Simulation summary

formula; space group; system; theory; remark; result
orthorhombic ScTiN; Pnma, #62; -; HSE06; -; average DOS within approximately ±0.4 eV of the Fermi level 0.512 states/eV per atom
hexagonal Fr₃As; P6₃/mmc, #194; neutral hydrogen in an interstitial position, 24-site supercell; PBEsol; doubtful; average DOS within approximately ±0.4 eV of the Fermi level 0.842 states/eV per atom
tetragonal Cu₉Al₂Ge; P4/mmm, #123; germanium-site indium, site fraction 1/4; PBEsol; -; average DOS within approximately ±0.4 eV of the Fermi level 0.292 states/eV per atom
trigonal W₃VS₄Te₄; P3m1, #156; -; MGGAC; doubtful; average DOS within approximately ±0.4 eV of the Fermi level 0.151 states/eV per atom
rhombohedral Ru₁₇PbB₁₈; R3m, #160; -; SCAN; -; average DOS within approximately ±0.4 eV of the Fermi level 0.300 states/eV per atom
La3Zn8In3; C2/m; neutral O interstitial, 28-atom cell; optPBE-vdW; -; average DOS within approximately ±0.4 eV of the Fermi level 0.476 states/eV per atom
Y2Fe2CSi2; C2/m; Ga substituting for Si, 1 in 8; SG4; -; average DOS within approximately ±0.4 eV of the Fermi level 0.483 states/eV per atom
AuIn2; Fm-3m; -; HSE06; -; average DOS within approximately ±0.4 eV of the Fermi level 0.305 states/eV per atom
cubic TaTcIrAl; F4̄3m, #216; tantalum-site niobium, 12.5% Nb doping; optB88-vdW; -; average DOS within approximately ±0.4 eV of the Fermi level 0.092 states/eV per atom
tetragonal pentatantalum trisilicide; -; -; HSEsol; -; average DOS within approximately ±0.4 eV of the Fermi level 0.300 states/eV per atom
cubic ScHf₆N₈; Fm3̄m, #225; -; HSE12s; -; average DOS within approximately ±0.4 eV of the Fermi level 0.132 states/eV per atom
orthorhombic Bi₂SbTe₄; Imma, #74; -; PBEsol; -; "average DOS within approximately ±0.4 eV of the Fermi level 0.371 states/eV per atom; formation energy referenced to the Cmmm phases of Bi₃Te₄ and Sb₃Te₄ -1.976 meV per atom"